Task: estimate the LAK result for trigonal Ge4Si5C3 (P3m1) (-0.8% equibiaxial strain in (0001)).
Answer: average DOS within approximately ±0.4 eV of the Fermi level 0.085 states/eV per atom

Q: What does r²SCAN give for triclinic GaSe2 (P1) (uniaxial [100] strain of +0.8%)?
A: The theoretical energy band gap is 1.02 eV.

Q: What does HSE06+D3 give for monoclinic C2H6Cd (P2_1/c)?
A: The theoretical minimum direct energy gap is 5.078 eV.

Q: What does WC give for orthorhombic HfZr2TiN2 (Amm2)?
A: The formation energy is -1.36 eV/atom.

Q: What does OFR2 give for rhombohedral VMn2GaO6 (R3) (+1.6% equibiaxial strain in (0001))?
A: The net magnetization is 1.00 Bohr magnetons per atom.

Task: estimate the SCAN result for Li2CuCl3 (I4/mmm).
Answer: hole eff. mass (directional harmonic avg.) 0.956 m_0

Q: What does optB88-vdW give for monoclinic Ti2WMoC4 (C2/m) (remark: doubtful: it includes the strain energy of another functional's geometry)?
A: The formation energy is -0.55 eV/atom.

Q: What does rev-vdW-DF2 give for monoclinic SnTiSSe3 (Pm)?
A: The formation energy is -0.74 eV/atom.

Q: What does MACE-MPA-0 (machine-learned potential) give for tetragonal YNb2Al4 (I4/mmm) (remark: without LO-TO splitting)?
A: The top zone-centre optical mode is 304 cm⁻¹.

Task: estimate the GFN1-xTB (tight binding) result for rhombohedral IrNi2Si4 (R-3m).
Answer: volume per atom 15.4 A^3/atom

Task: estimate the PBEsol result for Mn3PdNi4 (Pmm2) (remark: not the ground state; doubtful).
Answer: volume per atom 11.4 A^3/atom

Q: What does HSE06+D3 give for monoclinic Al2Se5 (C2/m) (pressure: 4.5 GPa)?
A: The theoretical energy band gap is 1.97 eV.

Task: estimate the HSE06 result for orthorhombic MgZn3S2Se2 (Pmm2) (at the lattice parameters of CdZn3S2Se2).
Answer: Debye temperature Θ_D from the average sound velocity 306.2 K

Q: What does PET-OMAD-S (machine-learned potential) give for Nb6MoRu (I4/mmm)?
A: The bulk elastic modulus is 180 GPa.

Task: estimate the optB88-vdW result for monoclinic TaNb3AsP3 (Cm) (pressure: 5 GPa).
Answer: average DOS within approximately ±0.2 eV of the Fermi level 0.141 states/eV per atom

Task: estimate the HLE17 result for Na2Sb2TeSe3 (P1).
Answer: average electron effective mass 0.40 m_0

Task: estimate the PET-OMAD-S (machine-learned potential) result for orthorhombic Sr2Cu2SiGe3 (Amm2).
Answer: formation energy -0.45 eV/atom

Task: estimate the HSE06 result for La5PSb4 (I4/mmm) (+3.6% biaxial strain in the (001) plane).
Answer: average DOS within approximately ±0.2 eV of the Fermi level 0.051 states/eV per atom

Q: What does r²SCAN+rVV10 give for monoclinic WMoRuCo5 (C2) (uniaxial [010] strain of -0.8%)?
A: The average DOS within approximately ±0.4 eV of the Fermi level is 0.834 states/eV per atom.

Q: What does MGGAC give for GeIBr2 (C2/m) (at 1 GPa)?
A: The theoretical energy band gap is 3.10 eV.

Task: estimate the HSE06 result for trigonal PbGeSeO6 (P312) (uniaxial [0001] strain of +1.5%, laterally clamped).
Answer: theoretical energy band gap 3.48 eV

Task: estimate the HSE06+D3(BJ) result for C24H20O4 (P21/c) (at 4 GPa).
Answer: theoretical minimum direct energy gap 0.685 eV

Q: What does PBEsol give for TaCo4Ti5 (P4/mmm)?
A: The average DOS within approximately ±0.2 eV of the Fermi level is 1.093 states/eV per atom.

Q: What does PBEsol give for orthorhombic BaSrRhH5 (Imm2) (uniaxial [100] strain of -1.2%)?
A: The theoretical minimum direct energy gap is 0.680 eV.